Q: What does PBEsol give for Co₂Ni₄Pt₃ (space group C2/m)?
A: The mixing energy relative to Ni₂Pt and Co₂Pt in the P-3m1 structure is -11.86 meV atom⁻¹, the VRH Poisson's ratio is 0.293, the longitudinal wave velocity of the polycrystalline aggregate is 5.357 km/s, the aggregate shear-wave velocity VS is 2.897 km/s and the elastic Debye temperature θD is 417.0 K.